[r²SCAN] Al3Ir (P63/mmc), free-standing 0.79 nm diameter [10-10] nanowire, 24 atoms per repeat, as Al18Ir6: share of the bulk's bonds lost in the ideal cut (bonds of up to 3.06 Å) = 29 %, share of undercoordinated atoms in the ideal cut = 83 %
[r²SCAN+rVV10] P42/nmc tetragonal Hf₀.₇₅Zr₀.₂₅O₂, Ba on 6.25% of cation sites, compensating O vacancies on 3.12% of O sites, fully relaxed, single Hf₂₃Zr₇Ba₂O₆₂ SQS (remark: the tetragonal cell is distorted, and is tetragonal only on average): effective coordination number of Ba = 7.4, mean bond length of Ba = 2.609 Å, effective coordination number of Hf = 6.6, mean bond length of Hf = 2.137 Å, effective coordination number of Zr = 6.5, mean bond length of Zr = 2.138 Å
[r²SCAN+rVV10 + transition-state theory with a kT/h prefactor] near-interface Si dangling bond with two Si and one Ge back-bonds at SiO₂ on Si-strained Si₀.₅Ge₀.₅(001), 0.8 Å into the Si0.5Ge0.5 from interface 2, total charge 0, reaction: Si-H + HF → Si-F + H2 (remark: one path at one site in one model; not checked against measurements): log10 of the zero-point-corrected reverse rate per second (at 125 °C) = -8.6, log10 of the zero-point-corrected reverse rate per second (at 400 °C) = 0.4
[PBEsol ΔSCF on r²SCAN+rVV10 geometries] uncovered (111) face of rhodium, C atom (in C4H10NSi; bonded to 3 H and C; one of 2 alike) of reacted SiH3(NEt2) (split into C4H10NSi (on Rh) and 3 × H (on Rh)), areal coverage of 1.01 per square nanometer (remark: its lab check passed, but had no case like this; other products may be lower; the hole is probably overscreened in this small cell; a charge-transfer final state, so the main line may lie higher): core-level C 1s binding energy (from the Fermi level, calibrated to one measured line) = 284.54 eV
[PBEsol ΔSCF on r²SCAN+rVV10 geometries] adsorbate-free β-Ga₂O₃(010), O atom (bonded to C, and to Ga of the surface; O-C 1.17 Å, O-surface Ga 2.17 Å) of intact adsorbed Mo(CO)6, areal coverage of 0.73 per square nanometer (remark: not checked against measurements; the surface is metastable, as it has a lower form): core-level O 1s binding-energy shift (relative to O bonded to C in gaseous hexacarbonylmolybdenum) = -0.25 eV
[r²SCAN+rVV10//rev-vdW-DF2] Pt(111) with adsorbed CH₃N(CH)CH₂ (remark: the same calculation in rev-vdW-DF2 missed its lab check): formation energy (against CH4(g), NH3(g) and H2(g)) = 2.39 eV
[HSE] O_i point defect near the interface of a-Al₂O₃ on a-InGaZn₄O₇, 0.7 Å into the amorphous Al2O3 from interface 1, bonded to 1 Al + 3 Zn at charge +1, bonded to 1 Al + 1 Ga + 1 Zn at charge -2 (remark: one site in one model; a metastable level; not converged with the cell's size; this method missed its lab check; includes rebonding): vertical level above valence band of amorphous InGaZn4O7 (charge -1 to -2) = 2.62 eV, relaxation energy after the vertical transition (charge -1 to -2) = 1.49 eV, vertical level above valence band of amorphous InGaZn4O7 (charge -2 to -1) = 0.23 eV, relaxation energy after the vertical transition (charge -2 to -1) = 0.91 eV, mass-weighted displacement ΔQ between the charge states (-1/-2) = 9.1 amu^½ Å
[rev-vdW-DF2//r²SCAN+rVV10] β-ZrF₄ (-111) facet, ligand transfer F* + Al(C2H5)3 → C2H5* + AlF(C2H5)2, which hands C2H5 to a top Zr atom (originally bonded to 6 F), surface area of 1.80 nm² per cell (remark: r2SCAN+rVV10 missed its lab check on barriers; a higher saddle may lie on the way; a lower path may exist): activation barrier (from the adsorbed state) = 0.32 eV, transition-state energy (relative to the separated reactants) = -0.45 eV, reverse barrier (from the adsorbed products) = 0.15 eV
[ωB97M-V/C-PCM//B3LYP-D4] aqueous etching of the Hf–O linkage of the cluster Hf(OH)₃-OAl(OH)₂(H₂O), a model of doped or mixed HfO₂, by HCl, 3 additional explicit water molecules, 1 M preassociated etchant, direct pathway without adduct formation (remark: this method missed its lab check; the change with temperature is unreliable; the metal has fewer neighbors than in many solids, so may react far more easily than its film; the metal may hold too few waters; ωB97M-V's barriers on metals are below measured ones; forms with a further bridge, which can be much lower, were left out): log10 of the Eyring rate per bond in s⁻¹ (80 °C, 1 mol/L of preassociated etchant) = 5.6
[HSE] HfO2 (Pca21), Si on Hf's site next to Zr on Hf's site, charge +1, spin 1/2, about C1 symmetry, nucleus: O with 1 Si at 1.78 Å, 1 Hf at 2.48 Å and 1 Zr at 2.71 Å, with the most spin (remark: the electron may be partly the host's own): net p spin on the atom (in its PAW sphere) = 0.594 electrons
[r²SCAN] Zn_Si substitutional defect at the (131) twin boundary in C54-type TiSi₂, solute coverage of one atom per 0.73 nm², a < b < c setting (remark: not checked against measurements): Rice-Wang change in the work of separation per solute atom (negative if embrittling) (solute left where the cleavage finds it) = 0.10 eV, change in the work of separation per area (solute left where the cleavage finds it) = 0.02 J/m², free-surface segregation energy from a substitutional site in bulk TiSi2 (negative if bound) (solute left where the cleavage finds it) = -0.47 eV
[r²SCAN] amorphous 2:1:2 indium-gallium-zinc oxide, O atom (bonded to 1 In and 2 Zn; 2.82 Å from the defect) at an O vacancy with one H 2.3 Å away (charge -1; as H on metal; the missing O was bonded to 2 In and 1 Zn; the metals nearest to the vacant site are In at 1.6 Å, In at 1.8 Å, Zn at 2.3 Å, Zn at 2.8 Å and Zn at 3.3 Å) (remark: not checked against measurements; a learned potential made the glass; metals trap two of the electrons, and in HSE06 such forms are almost never as stable as charge +1; without the cell's charged background, about 0.2 eV higher per unit of positive charge; with the core hole its sign may differ): initial-state O 1s binding-energy shift (relative to its element's mean in the defect-free film) = 0.30 eV, initial-state O 1s binding-energy shift (relative to the same atom without the defect) = 0.06 eV
[GGA-PBEsol] diffusion of the pair of substitutional Sn and a vacancy on Si sites along the coincidence interface of tetragonal MoSi2(110) with Ti-terminated TiN(111), matched at 4:9 surface cells, rotated by 0.1°, TiN strained by 0.9% and 0.6% (remark: the same calculation in r2SCAN missed its lab check; an idealized interface; may be too low, as the bulk's cell is small): migration barrier in the easiest direction minus the bulk's, plus the segregation energy = 0.04 eV
[r²SCAN+rVV10] clean GaAs(110) slab, band of the rock of CH3 bonded to Si (mixed with the antisymmetric Si-C stretch of CH3 bonded to Si; the 2nd highest in wavenumber of 3 such; 2 modes per cell) at the reacting site after the step SiMe3(NMe2) → SiMe3* + NMe2*, in-plane cell area of 1.4 nm² (remark: not checked against measurements; the product may have lower forms): infrared intensity (per cell, field normal to the surface) = 1.6 km/mol
[r²SCAN] an extra Cl atom in amorphous TiN, in one cell, at the highest saddle of the easiest endless path, with nearby atoms Ti 2.23, Ti 2.39, Ti 2.46, Ti 2.54, N 2.55, Ti 2.66, Ti 2.76 Å away, without zero-point energy (remark: not checked against measurements; one hop may have a higher saddle; the chain of hops may not join up in DFT; for H in metallic glasses such barriers are mostly above the measured ones; a learned potential made the glass): activation energy of permeation (per atom, from Cl2 gas) = 2.46 eV
[PBEsol on rescaled r²SCAN geometries] TaN (P-6m2, hexagonal), (10-10) cleavage with Cl replacing N atoms at the fracture plane, WC-type structure, 2.95 Cl per nm² or 1 per 4 primitive surface cells, neutral cell, cleaved between planes 1.70 Å apart, N-terminated on one side and Ta-terminated on the other (remark: not checked against measurements; may be of another magnetic state; the clean faces are a reconstruction, which may need heat to form): change in the relaxed work of separation per Cl atom (its segregation energy from the crystal to the new surface, negative if it embrittles) = -5.21 eV, relative change in the relaxed work of separation (from the pure crystal's) = -59.2 %, relaxed work of separation (both faces together) = 1.715 J/m²